Calculations on chalcopyrite MgGeAs2 with PET-OMat-S (machine-learned potential) yield an E_f of -0.26 eV per atom.
With PET-OMAD-S (machine-learned potential), we obtain for half-Heusler TaPtGa an E_f of -0.57 eV per atom.
With HSE06, we obtain for ZrTi5O2 (Imm2, No. 44) (remark: doubtful: the cells may differ in a second way, such as a distortion that only some of them made, so their differences needn't come from the stated change) an E_f of -1.47 eV per atom.
With r²SCAN+SOC, we obtain for Sn2Ge3 (R3m, No. 160) an E_f of 0.05 eV per atom.
Calculations on SrAu2O2 (I4_1/amd, No. 141) with r²SCAN+D3(BJ)-ATM yield an E_f of -1.25 eV per atom.
Calculations on Pb3GeSSe3 (Cm, No. 8) with vdW-DF3-opt1 (remark: doubtful: it includes the strain energy of another functional's geometry) yield an E_f of -0.49 eV per atom.
With r2SCAN, we obtain for Mg2CdNi3Zn2 (Immm) an E_f of -0.10 eV per atom.
With PET-OMat-S (machine-learned potential), we obtain for Zr3Ru2NiGa3 (P-62m, No. 189) an E_f of -0.61 eV per atom.
Calculations on Ga2ZnGeO6 (R3) with HSE06 yield an E_f of -1.77 eV per atom.
With PBEsol, we obtain for SnGePb6 (P3m1, No. 156) an E_f of 0.32 eV per atom.
Calculations on MgPtPdSn (Pmmm, No. 47) with MACE-MPA-0 (machine-learned potential) yield an E_f of -0.64 eV per atom.
Calculations on Zn2GeSeS3 (Cm, No. 8) with PET-MAD-S 1.6+D3(BJ) (machine-learned potential) yield an E_f of -0.76 eV per atom.
With r2SCAN, we obtain for Mg2Ge2P3As (C2) an E_f of -0.39 eV per atom.
Calculations on CaAg5 (F-43m) with MACE-MPA-0 (machine-learned potential) yield an E_f of -0.18 eV per atom.
With WC, we obtain for NbRhSi (F-43m, No. 216) (remark: doubtful: it includes the strain energy of another functional's geometry) an E_f of -0.66 eV per atom.
With r²SCAN+D3(BJ), we obtain for Cs2Se (Fm-3m, No. 225) an E_f of -1.30 eV per atom.